Simulation summary

Calculations on a (001)-oriented surface of Ni2Cu2Al3 (space group C2/m) (5.9 Å thick layer) with GGA-PBE yield a ⟨dNN⟩ of 2.393 angstrom, a vertical distance between the film's topmost and bottommost nuclei of 4.406 angstrom and a smallest interatomic separation of 2.297 angstrom.
Calculations on a (010)-oriented surface of MnP-type NiGe (3.5 Å thick layer) with GGA-PBE yield a surface formation energy of 1.2 J m⁻².
With GGA-PBEsol, we obtain for an In-on-Sn substitution in SrSnS3 (space group Pnma) (1 in every 8 substituted) an a of 8.067 angstrom, a b-axis lattice constant of 3.879 angstrom, a c-axis length of 14.15 angstrom, an average nearest-neighbor distance at the 6-coordinate dopant site of 2.630 angstrom and a relative variation of the volume per atom of -0.036 %.
Calculations on Ta2NbVO10 (space group Pm) with r²SCAN yield an a of 3.922 angstrom, a b-axis lattice constant of 3.780 angstrom, a c-axis length of 12.70 angstrom and a lattice parameter β (conventional cell) of 90.00 degrees.
Calculations on MnCdV2O7 (space group C2) with LDA (remark: not the ground state) yield a highest phonon frequency at q = 0 for the cell used in the calculation of 809.8 1/cm, a maximum local spin moment of 3.503 Bohr magnetons and a Mn2V2O7–Cd2V2O7 mixing energy (C2/m endmembers as reference) of 2.530 meV/atom.
Calculations on β-PbO (space group Pbcm) with rVV10 yield an electron band mass of 0.31 m_e.
Calculations on C substituting for N (site 1 of 8) in SiGe5N8 (space group Pm) (1 in 16) with r²SCAN yield a ΔE_sub of 2.9 eV.
Calculations on the (100) surface of Te5Se (space group C2) (17.5 Å film) with GGA-PBE yield a ⟨dNN⟩ of 2.757 angstrom, a vertical distance between the film's topmost and bottommost nuclei of 16.32 angstrom and a smallest interatomic separation of 2.628 angstrom.